[DD-r2SCAN] ZnGaInO4 [P2/m], Ga_{i}, cation-ordered cell, minimum-energy defect configuration for every charge state (remark: the same atoms are lower as another defect; not checked against measurements): (+3/+1) CTL above the VBM = 3.48 eV, pressure derivative of the (+3/+1) level position above the valence-band maximum = 7 meV/GPa, linear pressure coefficient of E_CBM − ε(+3/+1) = 16 meV/GPa